{"compound": "Na2WOCl5", "space_group": "I4mm", "method": "BLYP", "density of states within about 0.2 eV of the Fermi level [states/eV per atom]": 0.394}
{"compound": "Ga3AlNAs3", "space_group": "Pmm2", "method": "vdW-DF3-opt1", "density of states within about 0.2 eV of the Fermi level [states/eV per atom]": 0.034}
{"compound": "PbGe4C", "space_group": "P3m1", "system": "on the lattice of SnGe4C", "method": "GGA-PBEsol", "density of states within about 0.2 eV of the Fermi level [states/eV per atom]": 0.246}
{"compound": "Ca2SbPtN2", "space_group": "Pmmm", "method": "r²SCAN", "density of states within about 0.2 eV of the Fermi level [states/eV per atom]": 0.347, "Drude plasma energy (mean over directions) [eV]": 4.831, "resistivity times mean free path, ρλ (mean over directions) [10⁻¹⁶ Ω m²]": 15.51}